{"formula": "InSb3Te6", "case": "sheet", "xc": "PBEsol+D3", "remark": "doubtful", "ionization potential [eV]": 4.93}
{"formula": "In2GeHfO7", "sg": "Cm", "xc": "PBE", "mean electron effective mass [electron masses]": 0.36}
{"formula": "Pb2LaNbO6", "sg": "C2/m, monoclinic", "xc": "MACE-MPA-0 (machine-learned potential)", "volume [Å³ per atom]": 15.9}
{"formula": "Zn4SSe2Te", "sg": "Pm, monoclinic", "xc": "HSEsol", "computed smallest direct gap [eV]": 1.906}
{"formula": "Ta3NbC4", "sg": "Pmmm, orthorhombic", "xc": "LDA", "remark": "doubtful: it includes the strain energy of another functional's geometry", "formation energy [eV per atom]": -0.67}
{"formula": "K6ZnS4", "sg": "P63mc, hexagonal", "case": "+0.75% axial strain in the [11-20] direction", "xc": "PBEsol", "mean electron effective mass [electron masses]": 0.35}
{"formula": "IrPt2", "sg": "Immm, orthorhombic", "case": "ε_biax = +3% in the (001) plane, all other strains zero", "xc": "PET-OMAD-S (machine-learned potential)", "energy relative to the unstrained cell [meV/atom]": 53.85, "mean in-plane stress, positive in tension [GPa]": 17.79}
{"formula": "PdPtSe2S2", "case": "two-dimensional (2D) nanosheet, uniaxially strained by +1.5% along a shortest lattice vector", "xc": "HSE06@PBE", "ionization potential [eV]": 5.98}